FeAs2O in Pmc21, -3.6% uniaxial deformation along [100] by r2SCAN+D3(BJ) -> net magnetic moment μ 0.0 μB per atom
CdZnGeSe4 in I-4, -1.2% uniaxial deformation along [100] by DFT-r2SCAN -> lattice parameter c 11.78 Å, crystallographic density Dx 5.239 g/cm3, avg. NN distance rNN 2.434 Å, shortest Se–X distance (X in the first shell) 2.381 Å, distance from selenium to the furthest atom in its first coordination sphere 2.642 Å, strain averaged over the two transverse directions 0.506 %
Ti2Sn intermetallic in I4/mmm, shear strain of +2.4% between the [001] and [100] directions by DFT-HSE06 -> density of states N(E) averaged over approximately EF ± 0.2 eV 0.772 states/eV per atom, Fermi velocity averaged over the Fermi surface 2.243 10⁵ m/s, energy relative to the unstrained structure 2.942 meV/atom, shear stress 2.206 GPa
Ga4Al2As5Sb in P3m1 by DFT-r2SCAN (remark: without LO-TO splitting) -> maximum zone-center phonon frequency (no LO-TO splitting) 384 cm^-1